Simulation summary

According to PET-OMat-S (machine-learned potential), CaSr₈ (I4/mmm, no. 139) has a volume of 53 Å³ per atom.
According to GGA-PBEsol, Cr₃Sn (Pm3̄n, no. 223) has a volume of 13 Å³ per atom.
At the r2SCAN+D3(BJ) level, Ag₂C₂N₂OS (Pm, no. 6) shows a volume of 16 Å³ per atom.
According to rigid-ion Morse (force field), BaO₆SrTiZr (F4̄3m, no. 216) has a volume of 13 Å³ per atom.
At the PET-OMAD-S (machine-learned potential) level, Ti3VC3N (Cm) shows a volume of 9 Å³ per atom.
According to GGA-PBEsol, TaW4Mo (P-3m1) has a volume of 16 Å³ per atom.
According to rev-vdW-DF2, GaInRh₃S₂ (R3̄m, no. 166) has a volume of 17 Å³ per atom.
According to r2SCAN meta-GGA, Sc3NiCu2 (Cmmm) has a volume of 16 Å³ per atom.
At the GGA-PBEsol level, CrTiZrN3 (I4mm) shows a volume of 10 Å³ per atom.
According to MACE-MPA-0 (machine-learned potential), BeCd₂HgTe₄ (I4̄2m, no. 121) has a volume of 33 Å³ per atom.
According to r2SCAN meta-GGA, hexagonal SrNiO3 (P63/mmc) has a volume of 12 Å³ per atom.
According to GGA-PBEsol, As₂NbTi₂Zr (Cmcm, no. 63) has a volume of 17 Å³ per atom.
At the HSE06+D3 level, InScSe₃ (Cmc2₁, no. 36) shows a volume of 26 Å³ per atom.
According to GGA-PBEsol, AlCo₂Zr₂ (P4/mbm, no. 127) has a volume of 16 Å³ per atom.
At the r2SCAN meta-GGA level, Cl₃FrTl₂ (I4/mmm, no. 139) shows a volume of 38 Å³ per atom.
According to GGA-PBEsol, V2Ti2O7 (P-1) has a volume of 12 Å³ per atom.
According to GGA-PBEsol, CuMn₄Ti₅ (P4/mmm, no. 123) has a volume of 13 Å³ per atom.
According to PBE0, AlAsInSb (P3m1, no. 156) has a volume of 29 Å³ per atom.
At the GGA-PBEsol level, FeMgNbNi (F4̄3m, no. 216) shows a volume of 13 Å³ per atom.
At the GGA-PBEsol level, AlGaMgSe₂Te₂ (C2, no. 5) shows a volume of 28 Å³ per atom.
At the EAM (force field) level, PdPtTi₂ (C2/m, no. 12) shows a volume of 16 Å³ per atom.
At the GGA-PBEsol level, MoN₃Zr₂ (C2/m, no. 12) shows a volume of 11 Å³ per atom.
According to rev-vdW-DF2, CsCl-type CaHg has a volume of 27 Å³ per atom.
At the GGA-PBEsol level, Ag₄Fr₃Rb (Pmmm, no. 47) shows a volume of 40 Å³ per atom.
At the r2SCAN meta-GGA level, AsPRh (P2₁/c, no. 14) shows a volume of 16 Å³ per atom.
According to GGA-PBEsol, FeMnNi₃Pt (P4mm, no. 99) has a volume of 12 Å³ per atom.
According to GGA-PBEsol, CsLiTeCl6 (P312) has a volume of 32 Å³ per atom.
At the SevenNet-l3i5 (machine-learned potential) level, Mg₅Pt₂ (C2/c, no. 15) shows a volume of 20 Å³ per atom.
According to r2SCAN+rVV10, Pb2GeBr6 (C2/m) has a volume of 33 Å³ per atom.
According to SevenNet-l3i5+D3(BJ) (machine-learned potential), Ge₂N₈SiSn₃ (Cm, no. 8) has a volume of 11 Å³ per atom.
According to PET-MAD-S 1.6 (machine-learned potential), Bi₂CdSn (I4̄2d, no. 122) has a volume of 38 Å³ per atom.
At the r2SCAN meta-GGA level, CuNiPd (I4mm, no. 107) shows a volume of 12 Å³ per atom.